First-principles data

* Al2Ca2In (Immm): PET-MAD-S 1.6 (machine-learned potential) volume 26.0 Å³ per atom
* Au2O2Sr (I41/amd): r2SCAN meta-GGA density 9.733 g/cm³, mean distance to the nearest neighbour 2.120 Å, lattice constant a 5.830 Å, lattice constant c 10.31 Å, mean distance from Sr to its 2 nearest neighbours 2.437 Å
* C3Si2Ti (P63mc), uniaxially strained by +2% along [0001]: DFT-LDA theoretical band gap 1.00 eV
* Ta2AuMg (P4/mmm): PET-OMat-S (machine-learned potential) energy of formation 0.18 eV per atom
* Ta2V2WFe (P4mm): r²SCAN+rVV10 (remark: doubtful) density of states within about 0.2 eV of the Fermi level 0.669 states/eV per atom, largest spin moment on one atom 1.994 μB
* Zr4ZnInN2 (P-6m2): DFT (PBEsol) energy of formation -1.15 eV per atom
* Cr2Pt (Fd-3m): DFT-LDA density of states within about 0.2 eV of the Fermi level 1.073 states/eV per atom, shear modulus (Hill average) 92.55 GPa, Young's modulus (Hill average) 252.0 GPa, elastic constant C11 451.1 GPa, elastic constant C12 229.9 GPa, elastic constant C44 82.15 GPa
* chalcopyrite silver aluminum ditelluride, uniaxially strained by -1.6% along [110]: r2SCAN meta-GGA (remark: without LO-TO splitting) top optical phonon 317 cm⁻¹
* C3MoTaW (P-6), at the lattice parameters of WMoCrC3: revTPSS theoretical band gap 0.00 eV
* GaN4ScY2 (Pmmm): DFT (PBEsol) mean electron mass 0.17 electron masses
* MgCdZnO3 (P3m1), +1.5% uniaxial strain along [1-100]: r²SCAN-L energy relative to the unstrained cell 0.821 meV/atom, uniaxial stress, positive in tension 1.375 GPa
* Ag2BeSnTe4 (I-42m): HSE06 hybrid DFT (remark: doubtful) theoretical band gap 0.36 eV